According to r2SCAN+rVV10, the reaction [CHO2]* + HfCl4 → Cl* + [CHO2]HfCl3 at a full inhibitor layer of HCOOH (bound by HCOOH + NH2* → CHO2* + NH3; 4.3 per nm²), less one molecule per cell, on a-Si3N4 slab terminated by NH2 (4.3 nm⁻²) and NH (4.3 nm⁻²) (supercell area of 1.16 nm²) (remark: an unconfirmed saddle; one patch of a glass that a learned potential made; the slab has a lower form) has a Bader charge of the reacting Si atom at the transition state of 3.08 e, a Bader charge of the reacting O atom at the transition state of -1.27 e, a Bader charge of the reacting Hf atom at the transition state of 2.53 e and a Bader charge of the reacting Cl atom at the transition state of -0.68 e. At the r2SCAN+rVV10 level, the etch step (*O)3Si(OH) + H3PO4(g) → (*O)2Si(OH)(OPO(OH)2) + *OH (H3PO4 breaking the Si-O back bond) on α-cristobalite SiO2 cut along the (101) plane and hydroxylated to 4.9 Q³ Si–OH groups per nm² (in-plane cell area of 1.63 nm²) (remark: charges from the smooth valence density) shows a Bader charge of the reacting Si atom at the transition state of 3.23 e and a Bader charge of the reacting H atom at the transition state of 0.67 e. At the r2SCAN+rVV10 level, the reaction Si(nPr)Cl3 → SiC3H7Cl2* + Cl* (Si(nPr)Cl3 = trichloro(propyl)silane) on clean copper (111) surface (supercell area of 0.88 nm²) shows a Bader charge of the reacting Si atom at the transition state of 2.65 e and a Bader charge of the reacting Cl atom at the transition state of -0.72 e. According to r2SCAN+rVV10, the reaction SiMe2(NMe2)2 → SiMe2(NMe2)* + NMe2* (SiMe2(NMe2)2 = bis(dimethylamino)dimethylsilane) on clean TiN(100) surface (supercell area of 1.16 nm²) has a Bader charge of the reacting Si atom at the transition state of 2.95 e and a Bader charge of the reacting N atom at the transition state of -1.23 e. At the r2SCAN+rVV10 level, the reaction aniline → C6H6N* + H* (by C-H scission) on clean C54-TiSi2(001) (supercell area of 1.57 nm²) (remark: the slab has a lower form) shows a Bader charge of the reacting Si atom at the transition state of 0.23 e, a Bader charge of the reacting C atom at the transition state of -0.60 e and a Bader charge of the reacting H atom at the transition state of -0.23 e. According to r2SCAN+rVV10, the reaction O-[C5H15N2Si]* + MoO2Cl2 → O-MoOCl2(O[C5H15N2Si])* at a full inhibitor layer of tris(dimethylamino)(methyl)silane (bound by SiMe(NMe2)3 + H* → SiC5H15N2* + C2H7N; 1.8 per nm²) on amorphous Al2O3 surface with an OH density of 7.2 nm⁻² (supercell area of 1.11 nm²) (remark: one patch of a glass that a learned potential made; other bonds change too; the slab has a lower form) has a Bader charge of the reacting Si atom at the transition state of 3.14 e and a Bader charge of the reacting Mo atom at the transition state of 2.54 e. According to r2SCAN+rVV10, the reaction SiH3(NiPr2) → SiH2(NiPr2)* + H* (SiH3(NiPr2) = (diisopropylamino)silane) at a full inhibitor layer of aniline (bound by aniline → C6H6N* + ½ H2; 2.0 per nm²) on bare W(110) (1.48 nm² cell) has a Bader charge of the reacting Si atom at the transition state of 1.51 e and a Bader charge of the reacting H atom at the transition state of -0.47 e. At the r2SCAN+rVV10 level, the reaction C3H9Si* + H2O → C3H10OSi + H* at a full inhibitor layer of (dimethylamino)trimethylsilane (bound by SiMe3(NMe2) + H* → SiC3H9* + C2H7N; 3.0 per nm²) on hydroxylated monoclinic ZrO2(-111), with 4.5 bridging OH per nm² (1.33 nm² cell) shows a Bader charge of the reacting Si atom at the transition state of 3.00 e and a Bader charge of the reacting H atom at the transition state of 0.59 e. According to r2SCAN+rVV10, the reaction CH3Cl(g) → CH3* + Cl* (dissociative adsorption; CH3 goes to the C atom and Cl to the Si atom) at an atom of a step's edge and a top atom bonded to it (bare Si and bare C) on stepped 4H-SiC(000-1) surface with bilayer steps, H-terminated except at the reaction site (surface supercell of 2.62 nm²) has a Bader charge of the reacting Si atom at the transition state of 2.87 e and a Bader charge of the reacting Cl atom at the transition state of -0.58 e.